PBEsol run on orthorhombic Cu2In3TlCl4Br4 (No. 38) (remark: doubtful: the cell and its end members may not have kept one structure) finished: Tl2CuCl2Br2–In2CuCl2Br2 mixing energy (I4/mmm endmembers as reference) = -1.612 meV/atom